First-principles data

Within DFT (LDA), tetragonal MgMnSe2 in P-4m2, No. 115 (under biaxial strain of +2% in the (001) plane) is found to have a total magnetic moment per atom of 1.25 μB per atom.

tetragonal Al4FeMn3 in P4/mmm, No. 123 was studied in DFT (r2SCAN), where its total magnetic moment per atom equals 0.97 μB per atom.

Within DFT-PBEsol, orthorhombic CoGdPbSi2 in Aem2, No. 39 (at p = 2.5 GPa) is found to have a total magnetic moment per atom of 1.38 μB per atom.

Pt7Co4 in P-1 was studied in DFT-PBEsol, where its total magnetic moment per atom equals 0.90 μB per atom.

Within DFT (LDA), Fe2MnPt in Fm-3m is found to have a total magnetic moment per atom of 2.16 μB per atom.

tetragonal Fe3Mn2 in I4/mmm, No. 139 was studied in WC, where its total magnetic moment per atom equals 1.64 μB per atom.

hexagonal CN2Ni in P63/mmc, No. 194 (same cell size and shape as PbCN2) was studied in vdW-DF-cx, where its total magnetic moment per atom equals 0.47 μB per atom.

rhombohedral Al2MnO6Ti in R3, No. 146 (+1% (0001) biaxial strain, out-of-plane dimension fixed) was studied in AM05 (remark: not the ground state), where its total magnetic moment per atom equals 0.50 μB per atom.